amorphous HfO2 with 6.7×10¹⁴ OH/cm², reaction [C2H3O2]* + Hf(MeCp)2Me2 → Me* + [C2H3O2]Hf(MeCp)2Me* (Hf(MeCp)2Me2 = dimethylbis(methylcyclopentadienyl)hafnium) at a full inhibitor layer of acetic acid (bound by AcOH + OH* → C2H3O2* + H2O; 6.7 per nm²), in-plane cell area 1.19 nm², pressure of the gas 10 Pa by transition-state theory on ωB97M-V//r²SCAN+rVV10 (remark: not checked against measurements; from a constrained structure, not a true saddle; one patch of a glass that a learned potential made; with estimated vibrations) => E_a(from adsorbed state, 250 °C) in the Arrhenius rate law 1.98 eV, base-10 logarithm of the unimolecular rate constant from the adsorbed state in s⁻¹ at 250 °C -7.8, base-10 logarithm of the per-site forward rate in s⁻¹ at 250 °C, assuming no reverse reaction -13.5
baddeleyite (zirconia), N_O-C_O associate, charge +1, on the O site with 3 Zr at 2.05 to 2.16 Å, atom: N with 1 C at 1.28 Å and 3 Zr at 2.15 to 2.68 Å, part of the defect by r²SCAN ΔSCF (remark: such values missed their lab check) => N 1s XPS chemical shift vs. N on the O site (q = -1) 2.47 eV, N 1s initial-state CLS vs. N_O (q = -1) 2.27 eV, final-state contribution to the N 1s core-level shift relative to N on the O site in charge state -1 0.20 eV
SiGe (F-43m) with In on 6.25% of the Ge sites (1.5×10²¹ cm⁻³), ordered alloy, periodic array of neutral dopants, at the undoped r2SCAN lattice, no spin-orbit coupling by HSE06 on r²SCAN geometries (remark: not checked against measurements) => Fermi level position below the valence band maximum 0.403 eV, E_C − E_F 1.324 eV
antipolar orthorhombic (Pbca) Hf0.5Zr0.5O2 with Gd on 6.25% of the cation sites and compensating vacancies on 1.56% of the O sites, clamped to the polar phase's (001) plane at -1% biaxial strain, in its own lowest orientation, one quasi-random Hf15Zr15Gd2O63 cell by LDA (remark: not checked against measurements) => minimum pseudocubic lattice parameter 4.965 Å, second-longest pseudocubic lattice parameter 5.073 Å, long-axis lattice parameter of the pseudocubic cell 5.161 Å
sapphire (alumina), Os_Al defect, N↑ − N↓ equivalent to 3 μB at q = +2 and 2 μB at q = +1 by r²SCAN + one-dimensional multiphonon theory with HSE06 coupling (remark: depends on where the coupling is taken; such values missed their lab check badly, and real capture can be far faster) => direct nonradiative multiphonon hole capture cross section at room temperature, initial charge state +1 1.9e-20 cm²
wurtzite-type AlN with boron substituted on 16.7% of the cation sites, (0001) growth plane, +3% biaxial strain, one quasi-random Al40B8N48 simulation cell, free of domain walls by LDA (remark: not checked against measurements) => elastic modulus C11 349 GPa, elastic modulus C12 101 GPa, elastic modulus C13 121 GPa, elastic modulus C33 307 GPa, elastic modulus C44 131 GPa
clean (001) surface of C54-type TiSi2, reaction HfCl4 → HfCl3* + Cl*, in-plane cell area 1.57 nm², pressure of the gas 10 Pa by transition-state theory on r²SCAN+rVV10 (remark: this method missed its lab check on sticking probabilities; an unconfirmed saddle; other bonds change too; the saddle may be that of another motion; the slab has a lower form; with estimated vibrations) => E_a(from adsorbed state, 250 °C) in the Arrhenius rate law 0.16 eV, log10(ν / s⁻¹) of the reaction out of the adsorbed state at 250 °C 13.5, base-10 logarithm of the unimolecular rate constant from the adsorbed state in s⁻¹ at 250 °C 11.9, base-10 logarithm of the per-site forward rate in s⁻¹ at 250 °C, assuming no reverse reaction 4.1
SiO adsorbed on the Mo(321) surface by r²SCAN+rVV10//rev-vdW-DF2 (remark: the same calculation in rev-vdW-DF2 missed its lab check on binding energies) => harmonic Gibbs free energy of adsorption at 10 Pa and 200 °C -3.85 eV, harmonic Gibbs free energy of adsorption at 10 Pa and 300 °C -3.60 eV, harmonic Gibbs free energy of adsorption at 10 Pa and 400 °C -3.35 eV